Relaxed structures from a DFT study of the ligand transfer F* + HfCl4 → Cl* + HfFCl3, which hands Cl to a top Zn atom (originally bonded to 4 F and 1 O) on fluorinated wurtzite ZnO(10-10), with 11.9 F per nm²

They can include metastable forms and reference structures, such as a clean host or a free molecule. Learned potentials proposed many of the starting structures, and made any amorphous part.

A slab (ClF31O48Zn64), relaxed in r2SCAN+rVV10 with the first 72 atoms held:
144
Lattice="12.232 0 0 -5.4269 10.9622 0 0 0 30" pbc="T T F"
F 7.604 2.604 6
F 3.189 5.344 6
F -1.225 8.085 6
F 6.592 10.825 6
F 5.708 0.108 6.566
F 1.293 2.848 6.566
F 9.11 5.589 6.566
F 4.696 8.329 6.566
Zn 0.763 1.065 7.164
Zn 8.58 3.806 7.164
Zn 4.166 6.546 7.164
Zn -0.249 9.287 7.164
Zn 6.806 1.475 7.353
Zn 2.391 4.216 7.353
Zn -2.023 6.957 7.353
Zn 5.794 9.697 7.353
O 2.419 0.333 7.753
O 10.237 3.073 7.753
O 5.822 5.814 7.753
O 1.407 8.554 7.753
F 8.484 0.379 7.923
F 4.069 3.119 7.923
F -0.345 5.86 7.923
F 7.472 8.6 7.923
O 11.643 0.29 8.563
Zn 10.093 1.431 8.645
O 7.228 3.031 8.563
Zn 5.678 4.171 8.645
O 2.813 5.771 8.563
Zn 1.264 6.912 8.645
O -1.601 8.512 8.563
Zn -3.151 9.652 8.645
Zn 3.641 1.34 8.679
Zn -0.774 4.081 8.679
Zn 7.043 6.822 8.679
Zn 2.629 9.562 8.679
F 5.519 0.695 8.988
F 1.105 3.436 8.988
F 8.922 6.176 8.988
F 4.507 8.917 8.988
Zn 12.2 0.006 10.413
Zn 7.785 2.747 10.413
Zn 3.371 5.487 10.413
Zn -1.044 8.228 10.413
O 9.46 1.704 10.505
O 5.045 4.444 10.505
O 0.63 7.185 10.505
O -3.784 9.925 10.505
O 3.331 1.725 10.573
O -1.083 4.466 10.573
O 6.734 7.206 10.573
O 2.319 9.947 10.573
Zn 6.114 0.017 10.766
Zn 1.699 2.757 10.766
Zn -2.716 5.498 10.766
Zn 5.102 8.238 10.766
Zn 9.171 0.023 11.44
Zn 10.832 2.724 11.447
Zn 4.756 2.763 11.44
Zn 0.342 5.504 11.44
Zn 6.417 5.465 11.447
Zn -4.073 8.244 11.44
Zn 2.002 8.205 11.447
Zn -2.412 10.946 11.447
O 0.27 1.677 11.48
O 6.446 1.766 11.519
O 8.087 4.417 11.48
O 2.031 4.507 11.519
O -2.384 7.247 11.519
O 3.673 7.158 11.48
O -0.742 9.898 11.48
O 5.433 9.988 11.519
O 2.483 0.292 13.343
O 8.664 0.39 13.308
Zn 0.799 1.325 13.347
O 10.298 3.037 13.344
O 4.25 3.131 13.307
Zn 8.612 4.069 13.348
O 5.883 5.775 13.342
O -0.162 5.873 13.306
Zn 4.198 6.806 13.347
O 1.469 8.515 13.341
O 7.656 8.61 13.309
Zn -0.215 9.547 13.348
Zn 6.986 1.41 13.375
Zn 2.573 4.15 13.375
Zn -1.842 6.89 13.377
Zn 5.977 9.628 13.375
Zn 3.916 1.378 14.049
Zn -0.499 4.121 14.046
Zn 2.903 9.598 14.046
Zn 7.317 6.858 14.052
O 5.551 0.34 14.21
O 1.135 3.081 14.208
O 8.954 5.821 14.211
O 4.54 8.56 14.208
O 11.676 0.333 14.333
O 7.258 3.076 14.335
O 2.845 5.815 14.336
O -1.559 8.55 14.344
Zn 10 1.367 14.419
Zn 5.58 4.111 14.425
Zn 1.167 6.852 14.426
Zn -3.237 9.584 14.422
F 3.324 2.062 15.826
F -1.084 4.824 15.821
F 6.716 7.521 15.833
F 2.302 10.257 15.825
Zn 1.44 2.705 16.103
Zn 9.253 5.447 16.109
Zn 4.837 8.182 16.103
Zn 0.425 10.927 16.106
Zn 0.087 0.048 16.183
Zn 7.896 2.798 16.189
Zn 3.465 5.545 16.195
Zn -0.924 8.276 16.205
O 9.439 1.65 16.268
O 5.015 4.403 16.271
O 0.626 7.13 16.282
O -3.799 9.864 16.266
F 6.277 1.742 16.877
F 1.84 4.487 16.883
F -2.547 7.218 16.886
F 5.276 9.953 16.872
O 0.24 1.698 17.057
O 8.035 4.453 17.054
O 3.612 7.203 17.059
O -0.79 9.937 17.061
Zn 9.035 0.093 17.462
Zn 4.608 2.836 17.469
Zn 0.156 5.568 17.468
Zn 8.012 8.314 17.476
Zn 10.808 2.4 17.657
Zn 6.38 5.173 17.657
Zn 1.972 7.935 17.682
Zn -2.448 10.653 17.664
F -0.96 4.185 18.234
F 3.506 1.476 18.255
F 6.918 6.949 18.263
F 2.502 9.726 18.262
F 9.887 1.167 18.825
F 5.423 3.956 18.821
F -3.428 9.454 18.825
Cl 0.814 6.803 19.285

A slab (Cl4F32HfO48Zn64), relaxed in r2SCAN+rVV10 with the first 72 atoms held:
149
Lattice="12.232 0 0 -5.4269 10.9622 0 0 0 30" pbc="T T F"
F 7.604 2.604 6
F 3.189 5.344 6
F -1.225 8.085 6
F 6.592 10.825 6
F 5.708 0.108 6.566
F 1.293 2.848 6.566
F 9.11 5.589 6.566
F 4.696 8.329 6.566
Zn 0.763 1.065 7.164
Zn 8.58 3.806 7.164
Zn 4.166 6.546 7.164
Zn -0.249 9.287 7.164
Zn 6.806 1.475 7.353
Zn 2.391 4.216 7.353
Zn -2.023 6.957 7.353
Zn 5.794 9.697 7.353
O 2.419 0.333 7.753
O 10.237 3.073 7.753
O 5.822 5.814 7.753
O 1.407 8.554 7.753
F 8.484 0.379 7.923
F 4.069 3.119 7.923
F -0.345 5.86 7.923
F 7.472 8.6 7.923
O 11.643 0.29 8.563
Zn 10.093 1.431 8.645
O 7.228 3.031 8.563
Zn 5.678 4.171 8.645
O 2.813 5.771 8.563
Zn 1.264 6.912 8.645
O -1.601 8.512 8.563
Zn -3.151 9.652 8.645
Zn 3.641 1.34 8.679
Zn -0.774 4.081 8.679
Zn 7.043 6.822 8.679
Zn 2.629 9.562 8.679
F 5.519 0.695 8.988
F 1.105 3.436 8.988
F 8.922 6.176 8.988
F 4.507 8.917 8.988
Zn 12.2 0.006 10.413
Zn 7.785 2.747 10.413
Zn 3.371 5.487 10.413
Zn -1.044 8.228 10.413
O 9.46 1.704 10.505
O 5.045 4.444 10.505
O 0.63 7.185 10.505
O -3.784 9.925 10.505
O 3.331 1.725 10.573
O -1.083 4.466 10.573
O 6.734 7.206 10.573
O 2.319 9.947 10.573
Zn 6.114 0.017 10.766
Zn 1.699 2.757 10.766
Zn -2.716 5.498 10.766
Zn 5.102 8.238 10.766
Zn 9.171 0.023 11.44
Zn 10.832 2.724 11.447
Zn 4.756 2.763 11.44
Zn 0.342 5.504 11.44
Zn 6.417 5.465 11.447
Zn -4.073 8.244 11.44
Zn 2.002 8.205 11.447
Zn -2.412 10.946 11.447
O 0.27 1.677 11.48
O 6.446 1.766 11.519
O 8.087 4.417 11.48
O 2.031 4.507 11.519
O -2.384 7.247 11.519
O 3.673 7.158 11.48
O -0.742 9.898 11.48
O 5.433 9.988 11.519
O 2.488 0.284 13.341
O 8.677 0.34 13.347
Zn 0.828 1.349 13.341
O 10.295 3.031 13.309
O 4.223 3.109 13.295
O -0.209 5.831 13.289
O 5.886 5.777 13.338
Zn 4.201 6.794 13.327
O 7.646 8.64 13.313
Zn 7.027 1.406 13.356
Zn 8.646 4.102 13.353
Zn 2.565 4.155 13.371
Zn -1.846 6.92 13.392
O 1.473 8.507 13.369
Zn -0.225 9.542 13.354
Zn 5.962 9.657 13.39
Zn 3.934 1.351 14.041
Zn 7.322 6.878 14.033
Zn -0.534 4.119 14.102
Zn 2.891 9.578 14.129
O 5.599 0.34 14.203
O 1.137 3.111 14.226
O 8.953 5.847 14.218
O 4.528 8.522 14.222
O 11.693 0.378 14.31
O 7.293 3.069 14.299
Zn 5.609 4.071 14.348
O 2.839 5.836 14.347
Zn 10.01 1.397 14.396
Zn 1.12 6.818 14.399
O -1.566 8.576 14.359
Zn -3.248 9.591 14.477
F 3.284 1.834 15.849
F -1.469 4.341 15.849
F 6.839 7.531 15.843
F 2.355 10.216 16.044
Zn 5.862 0 16.089
Zn 1.511 2.689 16.097
Zn 3.514 5.452 16.114
O 0.344 6.824 16.136
Zn 4.96 8.136 16.069
Zn 0.105 0.103 16.188
O 9.404 1.786 16.243
Zn 7.823 2.934 16.195
O 4.999 4.234 16.16
Zn 9.134 5.594 16.162
Zn -0.892 8.244 16.251
O -3.779 9.952 16.33
F 5.13 10.066 16.409
F 1.989 4.429 16.949
F -2.591 7.305 16.921
F 6.353 1.717 16.955
O 0.194 1.784 17.014
O 7.84 4.596 17.026
O -0.728 9.927 17.035
O 4.34 6.8 17.216
Zn 9.107 0.16 17.286
Zn 10.836 2.762 17.305
Zn 4.67 2.871 17.509
Zn 6.182 5.437 17.566
Zn 0.419 5.662 17.59
Zn -2.347 10.721 17.632
Zn 8.006 8.514 17.688
F 3.629 1.511 18.316
F -0.762 4.344 18.286
F 7.056 7.019 18.357
F 3.645 9.455 18.549
F 6.321 9.706 18.628
F 5.192 4.244 18.783
Zn 3.498 7.333 18.816
F -3.114 9.509 18.914
Cl 9.857 1.319 19.212
Cl 1.458 6.677 19.385
Hf 5.075 9.955 20.195
Cl 4.924 7.518 20.593
F 3.466 10.209 21.164
Cl 6.659 10.617 21.736

A slab (Cl4F32HfO48Zn64), relaxed in r2SCAN+rVV10 with the first 72 atoms held:
149
Lattice="12.232 0 0 -5.4269 10.9622 0 0 0 30" pbc="T T F"
F 7.604 2.604 6
F 3.189 5.344 6
F -1.225 8.085 6
F 6.592 10.825 6
F 5.708 0.108 6.566
F 1.293 2.848 6.566
F 9.11 5.589 6.566
F 4.696 8.329 6.566
Zn 0.763 1.065 7.164
Zn 8.58 3.806 7.164
Zn 4.166 6.546 7.164
Zn -0.249 9.287 7.164
Zn 6.806 1.475 7.353
Zn 2.391 4.216 7.353
Zn -2.023 6.957 7.353
Zn 5.794 9.697 7.353
O 2.419 0.333 7.753
O 10.237 3.073 7.753
O 5.822 5.814 7.753
O 1.407 8.554 7.753
F 8.484 0.379 7.923
F 4.069 3.119 7.923
F -0.345 5.86 7.923
F 7.472 8.6 7.923
O 11.643 0.29 8.563
Zn 10.093 1.431 8.645
O 7.228 3.031 8.563
Zn 5.678 4.171 8.645
O 2.813 5.771 8.563
Zn 1.264 6.912 8.645
O -1.601 8.512 8.563
Zn -3.151 9.652 8.645
Zn 3.641 1.34 8.679
Zn -0.774 4.081 8.679
Zn 7.043 6.822 8.679
Zn 2.629 9.562 8.679
F 5.519 0.695 8.988
F 1.105 3.436 8.988
F 8.922 6.176 8.988
F 4.507 8.917 8.988
Zn 12.2 0.006 10.413
Zn 7.785 2.747 10.413
Zn 3.371 5.487 10.413
Zn -1.044 8.228 10.413
O 9.46 1.704 10.505
O 5.045 4.444 10.505
O 0.63 7.185 10.505
O -3.784 9.925 10.505
O 3.331 1.725 10.573
O -1.083 4.466 10.573
O 6.734 7.206 10.573
O 2.319 9.947 10.573
Zn 6.114 0.017 10.766
Zn 1.699 2.757 10.766
Zn -2.716 5.498 10.766
Zn 5.102 8.238 10.766
Zn 9.171 0.023 11.44
Zn 10.832 2.724 11.447
Zn 4.756 2.763 11.44
Zn 0.342 5.504 11.44
Zn 6.417 5.465 11.447
Zn -4.073 8.244 11.44
Zn 2.002 8.205 11.447
Zn -2.412 10.946 11.447
O 0.27 1.677 11.48
O 6.446 1.766 11.519
O 8.087 4.417 11.48
O 2.031 4.507 11.519
O -2.384 7.247 11.519
O 3.673 7.158 11.48
O -0.742 9.898 11.48
O 5.433 9.988 11.519
O 2.479 0.29 13.332
O 8.68 0.36 13.343
Zn 0.807 1.335 13.346
O 10.297 3.023 13.315
O 4.233 3.103 13.298
Zn 8.644 4.093 13.348
O -0.201 5.841 13.291
O 5.874 5.772 13.334
Zn 4.2 6.809 13.335
O 7.636 8.644 13.304
Zn -0.218 9.535 13.348
Zn 7.012 1.411 13.37
Zn 2.58 4.154 13.372
Zn -1.842 6.918 13.386
O 1.481 8.507 13.368
Zn 5.952 9.66 13.393
Zn 3.944 1.341 14.039
Zn 7.312 6.875 14.002
Zn -0.515 4.114 14.063
Zn 2.884 9.598 14.132
O 5.595 0.319 14.195
O 1.142 3.101 14.214
O 8.948 5.852 14.192
O 11.66 0.377 14.332
O 7.315 3.069 14.323
O 2.834 5.844 14.339
O 4.525 8.539 14.254
Zn 9.98 1.408 14.43
Zn 5.618 4.063 14.368
Zn 1.121 6.825 14.408
O -1.56 8.568 14.359
Zn -3.239 9.593 14.442
F 3.27 1.803 15.837
F -1.452 4.391 15.804
F 6.843 7.501 15.822
F 2.379 10.322 15.979
Zn 1.523 2.678 16.083
Zn 3.487 5.496 16.122
Zn 9.118 5.574 16.12
Zn 4.955 8.138 16.093
Zn 0.444 10.94 16.106
Zn 0.083 0.109 16.192
Zn 7.814 2.934 16.25
O 4.96 4.274 16.151
O 0.391 6.855 16.169
Zn -0.863 8.255 16.244
O 9.448 1.82 16.325
O -3.798 9.945 16.281
F 5.215 9.998 16.647
F 6.194 1.815 16.723
F 1.977 4.422 16.913
F -2.56 7.272 16.919
O 0.21 1.785 17.029
O 7.81 4.637 17.021
O -0.781 9.942 17.027
Zn -1.341 2.835 17.212
O 4.353 6.797 17.251
Zn 9.091 0.213 17.404
Zn 4.627 2.913 17.508
Zn -4.143 8.44 17.544
Zn 6.148 5.485 17.55
Zn 0.469 5.688 17.627
Zn -2.389 10.759 17.622
F 3.572 1.551 18.306
F -0.781 4.37 18.253
F 6.965 7.153 18.336
F 3.171 9.346 18.442
F 5.208 4.26 18.779
Zn 3.528 7.364 18.862
F -3.325 9.601 18.855
F 10.387 0.141 19.019
Cl 7.705 1.147 19.133
Cl 1.593 6.413 19.468
Hf 3.607 10.348 20.365
Cl 4.798 8.151 20.592
F 1.975 9.593 20.947
Cl 9.834 0.463 22.249

A slab (ClF31O48Zn64), relaxed in r2SCAN+rVV10 with the first 72 atoms held:
144
Lattice="12.232 0 0 -5.4269 10.9622 0 0 0 30" pbc="T T F"
F 7.604 2.604 6
F 3.189 5.344 6
F -1.225 8.085 6
F 6.592 10.825 6
F 5.708 0.108 6.566
F 1.293 2.848 6.566
F 9.11 5.589 6.566
F 4.696 8.329 6.566
Zn 0.763 1.065 7.164
Zn 8.58 3.806 7.164
Zn 4.166 6.546 7.164
Zn -0.249 9.287 7.164
Zn 6.806 1.475 7.353
Zn 2.391 4.216 7.353
Zn -2.023 6.957 7.353
Zn 5.794 9.697 7.353
O 2.419 0.333 7.753
O 10.237 3.073 7.753
O 5.822 5.814 7.753
O 1.407 8.554 7.753
F 8.484 0.379 7.923
F 4.069 3.119 7.923
F -0.345 5.86 7.923
F 7.472 8.6 7.923
O 11.643 0.29 8.563
Zn 10.093 1.431 8.645
O 7.228 3.031 8.563
Zn 5.678 4.171 8.645
O 2.813 5.771 8.563
Zn 1.264 6.912 8.645
O -1.601 8.512 8.563
Zn -3.151 9.652 8.645
Zn 3.641 1.34 8.679
Zn -0.774 4.081 8.679
Zn 7.043 6.822 8.679
Zn 2.629 9.562 8.679
F 5.519 0.695 8.988
F 1.105 3.436 8.988
F 8.922 6.176 8.988
F 4.507 8.917 8.988
Zn 12.2 0.006 10.413
Zn 7.785 2.747 10.413
Zn 3.371 5.487 10.413
Zn -1.044 8.228 10.413
O 9.46 1.704 10.505
O 5.045 4.444 10.505
O 0.63 7.185 10.505
O -3.784 9.925 10.505
O 3.331 1.725 10.573
O -1.083 4.466 10.573
O 6.734 7.206 10.573
O 2.319 9.947 10.573
Zn 6.114 0.017 10.766
Zn 1.699 2.757 10.766
Zn -2.716 5.498 10.766
Zn 5.102 8.238 10.766
Zn 9.171 0.023 11.44
Zn 10.832 2.724 11.447
Zn 4.756 2.763 11.44
Zn 0.342 5.504 11.44
Zn 6.417 5.465 11.447
Zn -4.073 8.244 11.44
Zn 2.002 8.205 11.447
Zn -2.412 10.946 11.447
O 0.27 1.677 11.48
O 6.446 1.766 11.519
O 8.087 4.417 11.48
O 2.031 4.507 11.519
O -2.384 7.247 11.519
O 3.673 7.158 11.48
O -0.742 9.898 11.48
O 5.433 9.988 11.519
O 2.474 0.303 13.319
Zn 0.801 1.342 13.349
O 4.23 3.173 13.29
Zn 8.618 4.072 13.343
O 5.89 5.757 13.321
O -0.179 5.861 13.326
Zn 4.199 6.779 13.339
O 1.504 8.518 13.349
O 7.685 8.629 13.319
Zn -0.176 9.543 13.338
O 8.659 0.349 13.354
Zn 7.002 1.392 13.367
O 10.274 2.993 13.353
Zn 2.542 4.173 13.381
Zn -1.845 6.918 13.38
Zn 5.99 9.645 13.38
Zn 3.867 1.427 13.983
Zn -0.521 4.102 14.029
Zn 7.285 6.885 14.024
O 5.495 0.386 14.149
Zn 3.001 9.528 14.126
O 1.13 3.094 14.225
O 8.943 5.837 14.188
O 4.633 8.469 14.175
O 11.721 0.349 14.339
O 7.222 3.09 14.301
O 2.835 5.819 14.346
Zn 5.542 4.141 14.413
Zn 1.164 6.862 14.428
O -1.528 8.57 14.356
Zn -3.218 9.614 14.438
Zn 10.012 1.314 14.455
F 3.345 2.085 15.809
F -1.299 4.523 15.834
F 1.974 10.086 15.803
F 6.759 7.289 15.876
F 4.508 10.317 15.92
Zn 5.599 0.02 16.017
Zn 1.47 2.692 16.119
Zn 9.129 5.576 16.091
Zn 7.736 2.955 16.156
Zn 3.513 5.644 16.192
Zn -0.961 8.285 16.238
Zn 5.001 8.328 16.18
Zn 0.035 0.003 16.252
O 5.032 4.446 16.285
O 0.59 7.115 16.289
O -3.707 9.973 16.265
O 9.324 1.832 16.372
F 6.257 1.725 16.858
F 1.903 4.49 16.911
F -2.591 7.278 16.899
O 3.597 7.356 16.94
O 0.099 1.769 16.957
Zn 8.665 0.203 17.109
O 8.074 4.493 17.141
Zn 10.802 2.858 17.162
O -0.747 9.909 17.167
F 6.166 9.416 17.432
Zn 4.59 2.89 17.467
Zn 0.331 5.673 17.593
Zn 1.99 8.112 17.58
Zn 7.923 8.419 17.583
Zn 6.394 5.234 17.697
Zn -2.425 10.659 17.681
F 3.483 1.525 18.236
F -0.811 4.312 18.28
F 2.557 9.915 18.285
F 6.981 6.915 18.396
F 5.45 3.955 18.827
F -3.357 9.485 18.891
Cl 1.001 7.001 19.319
